Calculated properties

We ran SevenNet-l3i5 (machine-learned potential) on Cd4SSeTe2 (space group No. 115) and found that its G_VRH is 12.87 GPa, its modulus of elasticity (Hill average) is 34.86 GPa, its elastic modulus C11 is 61.28 GPa, its elastic modulus C12 is 23.60 GPa, its elastic modulus C13 is 34.80 GPa and its elastic modulus C33 is 49.81 GPa. We ran PBEsol on Mn2Pd4SiGe (space group No. 38) (AFM, alternating (010) planes) and found that its near-Fermi-level density of states (DOS, window half-width ≈ 0.4 eV) is 0.445 states/eV per atom, its maximum atom-resolved spin moment is 3.784 μB and its total energy relative to the ferromagnetically initialized calculation is 5.33 meV per Mn atom.